We ran hybrid DFT (HSE06) on S on O's site next to a vacancy of O in monoclinic HfO2 (space group P21/c) (charge +1, spin 1/2, on the O site with 3 Hf at a mean 2.08 Å and the O site with 3 Hf at a mean 2.08 Å, about C1 symmetry, nucleus: Hf with 6 O at 2.03 to 2.28 Å and 1 S at 2.50 Å, 5.95 Å from the atom with the most spin) (remark: hardly checked against measurements for such a metal; the orbital term is left out, and may be large; the isotropic part lacks core polarization) and found that its principal ¹⁷⁷Hf hyperfine value (smallest in size) is 42.5 MHz, its principal ¹⁷⁷Hf hyperfine value (middle in size) is 42.9 MHz and its principal ¹⁷⁷Hf hyperfine value (largest in size) is 50.4 MHz.